At the AM05 level, TiSiO4 (#88) shows a calculated E_g^dir of 2.550 eV.

According to r2SCAN meta-GGA, ordered AlP0.8As0.2 (#82) has a formation energy per atom of -0.72 eV/atom.

At the DFT (PBEsol) level, AlB2-type YB2 shows a DOS near E_F (about ±0.4 eV) of 0.351 states/eV per atom, an isotropically averaged Drude plasma energy of 5.272 eV, an intraband plasma frequency ω_p (E ∥ ab) of 5.487 eV, a c-axis unscreened plasma energy of 4.813 eV, a ρ_0λ averaged over transport directions of 11.24 10⁻¹⁶ Ω m² and a basal-plane ρλ of 10.19 10⁻¹⁶ Ω m².

At the HSE06 hybrid DFT level, TiAlH6 (#148) (keeping the CrAlH6 lattice) shows a net spin moment of 0.12 μB per atom.

At the DFT (PBEsol) level, CaSnS2 (#123) shows an avg. NN distance r_NN of 2.846 Å, a unit cell dimension a of 4.028 Å and a minimum pair distance r_min around Sn sites of 2.846 Å.

At the r2SCAN meta-GGA level, NbWMo2 (Imm2) shows a cell volume per atom of 16.2 A^3/atom.

According to SevenNet-l3i5 (machine-learned potential), LaPtBi2 (#129) has a lowest ω_opt(Γ) (< 0 if imaginary) of 17.71 cm⁻¹.

At the DFT (PBEsol) level, Ba2Ga2O5 (#12) shows a lowest ω_opt(Γ) (< 0 if imaginary) of 73.19 cm⁻¹, an ε_∞ (isotropic average) of 4.240 and a long-wavelength refractive index n_∞ averaged over polarisation directions of 2.059.

According to PET-OMat-S (machine-learned potential), TiTa3Si2 (#42) has a cell volume per atom of 16.0 A^3/atom.

According to DFT-LDA, CsCl-type CoGa has a formation energy per atom of -0.40 eV/atom. As measured, it has a formation enthalpy of -71 kJ/mol, or -0.37 eV/atom (B2).

At the rVV10+SOC level, ordered In0.25Ga0.75P0.25Sb0.75 (#156) shows a Hill-averaged shear modulus G_H of 24.36 GPa, an E_VRH of 61.82 GPa, a single-crystal elastic constant C11 of 77.33 GPa, a single-crystal elastic constant C12 of 29.23 GPa, a single-crystal elastic constant C13 of 21.83 GPa and a single-crystal elastic constant C33 of 101.8 GPa.

At the TM level, LaAgGa2Al (I-4m2) shows a formation energy per atom of -0.55 eV/atom.